Simulation summary

Q: What does r²SCAN give for B20 RuGe (P2_13, #198)?
A: The net spin moment is 0.0 μB per atom.

Task: estimate the r²SCAN result for As1 Cd1 K1 (P4/nmm, #129).
Answer: net spin moment 0.0 μB per atom

Task: estimate the HSE06 result for Sc3InS6 (I41/amd).
Answer: net spin moment 0.0 μB per atom

Task: estimate the PBEsol result for Bi1 Ti2 (I4/mmm, #139).
Answer: net spin moment 0.0 μB per atom

Q: What does r2SCAN+rVV10 give for Mn1 Na2 O3 (C2/m, #12)?
A: The net spin moment is 0.0 μB per atom.

Task: estimate the r2SCANh result for In4Se3 (Pnnm).
Answer: net spin moment 0.0 μB per atom

Q: What does r²SCAN give for Ce1 Ge3 Ir1 (I4mm, #107)?
A: The net spin moment is 0.0 μB per atom.

Q: What does r²SCAN give for SrTa7O9 (P4/mmm)?
A: The net spin moment is 0.0 μB per atom.

Q: What does r²SCAN give for BaSiO3 (P-1)?
A: The net spin moment is 0.0 μB per atom.

Task: estimate the HSE06+D3 result for Se3 Ta1 Tl1 (Pnma, #62).
Answer: net spin moment 0.0 μB per atom

Task: estimate the HSE06 result for Sr5Nb5O17 (Pnnm).
Answer: net spin moment 0.0 μB per atom

Task: estimate the r2SCAN+rVV10 result for Hg1 Pd2 Te3 (P-3m1, #164).
Answer: net spin moment 0.0 μB per atom

Q: What does r²SCAN give for Hf2 N3 Y1 (I4/mmm, #139)?
A: The net spin moment is 0.0 μB per atom.

Q: What does HSEsol give for Ga4 Sb2 Sn1 Te1 (I-42m, #121)?
A: The net spin moment is 0.0 μB per atom.

Task: estimate the r²SCAN result for Al3 Cu13 (Amm2, #38).
Answer: net spin moment 0.0 μB per atom

Task: estimate the r²SCAN result for Sc1 Sn1 Th1 (P6_3/mmc, #194).
Answer: net spin moment 0.0 μB per atom

Task: estimate the vdW-DF3-opt2 result for Bi2 Ca1 Te4 (R-3m, #166).
Answer: net spin moment 0.0 μB per atom

Q: What does r²SCAN give for As3 S1 Sc4 (Cmmm, #65)?
A: The net spin moment is 0.0 μB per atom.

Task: estimate the r²SCAN result for ordered Hf0.2Zr0.8N (P6_3/mmc, #194).
Answer: net spin moment 0.0 μB per atom

Q: What does vdW-DF-cx give for Bi1 Zr1 (Cmcm, #63)?
A: The net spin moment is 0.0 μB per atom.

Q: What does r2SCAN+rVV10 give for Sb2 Sr1 Zn2 (P-3m1, #164)?
A: The net spin moment is 0.0 μB per atom.

Q: What does r²SCAN give for Ag1 Sn4 (Ccce, #68)?
A: The net spin moment is 0.0 μB per atom.

Q: What does r²SCAN give for NbNiSi2 (Pnma)?
A: The net spin moment is 0.0 μB per atom.

Q: What does r²SCAN give for Ag6 O8 Te1 (R-3, #148)?
A: The net spin moment is 0.0 μB per atom.